formula, symmetry, system, method, result
Ca2AuGa, "Amm2, no. 38", "(010) surface plane, 8.2 Å thick film", HISS, "near-Fermi-level density of states (DOS, window half-width ≈ 0.2 eV) 0.652 states/eV per atom"
Ti4TaRu3Al2, "P4mm, no. 99", "(110) surface plane, 6.4 Å thick film", HSE06, "near-Fermi-level density of states (DOS, window half-width ≈ 0.2 eV) 0.471 states/eV per atom"
Hf3ZrS4Te4, "Pm, no. 6", "2D sheet, layer count 1", mBEEF, "near-Fermi-level density of states (DOS, window half-width ≈ 0.2 eV) 0.098 states/eV per atom"
Hf5TaC6, -, "slab model of the (010) surface, slab thickness ca. 15 Å, Miller indices {110} in the underlying cubic lattice, B substitution at the outermost C positions", PBEsol, "near-Fermi-level density of states (DOS, window half-width ≈ 0.2 eV) 0.324 states/eV per atom"
Pt2Ga2Al, "P-3m1, no. 164", "(10-10) surface plane, 11.0 Å thick film", HSE12, "near-Fermi-level density of states (DOS, window half-width ≈ 0.2 eV) 0.252 states/eV per atom"
YSc2S3, "P-3m1, no. 164", "(11-20) surface plane, 7.4 Å thick film", HSE12s, "near-Fermi-level density of states (DOS, window half-width ≈ 0.2 eV) 0.415 states/eV per atom"
WRu2Si, "P4/mmm, no. 123", "(110) surface plane, 6.0 Å thick film", r2SCAN+SOC, "near-Fermi-level density of states (DOS, window half-width ≈ 0.2 eV) 0.680 states/eV per atom"
NiHfAs2, -, "slab model of the (001) surface, film thickness ~13 Å, plane indexed on the ordered lattice, Bi replacing the outermost As atoms", PBEsol, "near-Fermi-level density of states (DOS, window half-width ≈ 0.2 eV) 0.431 states/eV per atom"
V2Rh3, "Immm, no. 71", "(001) surface plane, 6.9 Å thick film", HSE06, "near-Fermi-level density of states (DOS, window half-width ≈ 0.2 eV) 0.906 states/eV per atom"
CaLaInGa, "F-43m, no. 216", "(110) surface plane, 8.0 Å thick film", r2SCAN, "near-Fermi-level density of states (DOS, window half-width ≈ 0.2 eV) 0.670 states/eV per atom"
NbCu2, P6/mmm, "(11-20) surface, 4.2 Å film", optB86b-vdW, "near-Fermi-level density of states (DOS, window half-width ≈ 0.2 eV) 1.236 states/eV per atom"
Mo2Zn, "P-3m1, no. 164", -, HSE06, "near-Fermi-level density of states (DOS, window half-width ≈ 0.2 eV) 0.261 states/eV per atom; average band velocity magnitude at EF 7.011 10⁵ m/s"